DFT results

Rb2Ag2SrBr6 (C2/m); HSE06; calculated band gap: 3.78 eV
Sr3Al3Ge2SbO14 (P321); GW (G0W0 from r2SCAN); calculated band gap: 6.58 eV
C2H5ClN4 (P21/c, No. 14); HSE06; calculated band gap: 5.76 eV
LiTaAs2O6 (C2); HSE06; calculated band gap: 5.12 eV